Calculated properties

We ran PET-OMat-S (machine-learned potential) on ZnCdHg2S4 (space group P3m1) (superlattice with a 1 + 1 repeat) and found that its ΔE_f is -0.40 eV per atom.
We ran rSCAN on cesium tetrafluoroaluminate (space group I-4m2) (remark: doubtful: it includes the strain energy of another functional's geometry) and found that its ΔE_f is -3.55 eV per atom.
We ran PET-OMat-S (machine-learned potential) on TiGaAl2Sb4 (space group P-4m2) and found that its ΔE_f is -0.02 eV per atom.
We ran DFT (PBE) on a free-standing 2D crystal of tantalum disulfide (remark: doubtful: it includes the strain energy of another functional's geometry) and found that its ΔE_f is -1.06 eV per atom.
When MgCdZn2O4 (space group Pm) (2 + 2 superlattice) is calculated with DFT (PBEsol), the ΔE_f is -1.66 eV per atom.
We ran PET-OMat-S (machine-learned potential) on Fe4Co2AgAu (space group Pmmm) (superlattice with a 2 + 2 repeat) and found that its ΔE_f is 0.15 eV per atom.
We ran DFT (PBEsol) on KTlPb2I6 (space group C2/m) (superlattice with a 2 + 2 repeat) and found that its ΔE_f is -0.97 eV per atom.
When bismuth scandate (space group R3c) is calculated with LAK (remark: doubtful: it includes the strain energy of another functional's geometry), the ΔE_f is -2.61 eV per atom.